| Compound | Space group | Case | Functional | Volume [Å³ per atom] |
|---|---|---|---|---|
| Cs2ZnTe2 | #115 | - | r2SCAN+rVV10 | 38 |
| Ba2Th2SbAs3 | #166 | - | r2SCAN+rVV10 | 33 |
| Tl6W2TeO18 | P42/mnm | - | r2SCAN+rVV10 | 13 |
| Sr5CdIr4O18 | #5 | - | r2SCAN meta-GGA | 15 |
| Na2CdSiSe4 | #121 | - | HSE06+D3 | 27 |
| Na2GeSe3 | P21/c | - | r2SCAN+rVV10 | 26 |
| Gd2Cr3O12 | Fddd | - | r2SCAN meta-GGA | 14 |
| Ti2Si2O7 | P-1 | - | r2SCAN+U | 11 |
| LaBiO3 | P-43m | - | r2SCAN+U | 18 |
| NaNiVO4 | #74 | - | r2SCAN meta-GGA | 11 |
| Si2(CN2)N2 | #41 | - | r2SCAN meta-GGA | 13 |
| Ru2NbGe | #139 | - | r2SCAN meta-GGA | 15 |
| IrPt5Ge3 | #119 | - | r2SCAN meta-GGA | 16 |
| RaHfN2 | Pna21 | - | r2SCAN meta-GGA | 21 |
| Y2HfO4F2 | #164 | - | r2SCAN+rVV10 | 12 |
| HfNiGe | F-43m | - | r2SCAN meta-GGA | 16 |
| YNb4C5 | #12 | - | r2SCAN meta-GGA | 12 |
| Ba2SrGe2Si2Se | #46 | - | r2SCAN+rVV10 | 29 |
| C3Bi2Se2 | #12 | spin-paired calculation | r2SCAN meta-GGA | 23 |
| Sm3Ru2GaGe2 | Cmcm | - | r2SCAN meta-GGA | 21 |
| SiB2O5 | C2 | - | HSE06 hybrid DFT | 15 |
| Nb3AsS3 | #176 | - | r2SCAN meta-GGA | 20 |
| Na3VCl6 | C2 | - | HSE06 hybrid DFT | 26 |
| In15IrMo8O48 | #35 | - | r2SCANh | 12 |
| Ta7O13N3 | #160 | - | HSE06 hybrid DFT | 26 |
| Fe5CoGa2 | #55 | - | r2SCAN meta-GGA | 12 |
| La2BC | #11 | - | r2SCAN meta-GGA | 24 |
| ScWN3 | #161 | - | r2SCAN meta-GGA | 12 |
| TaNbAuN | #63 | - | r2SCAN meta-GGA | 14 |
| NaSr8Cu3(AsO4)7(SO4) | #1 | - | r2SCAN+U | 15 |
| Hf2SbN2 | #70 | - | r2SCAN meta-GGA | 19 |
| TbNiSiH2 | #194 | - | r2SCAN meta-GGA | 11 |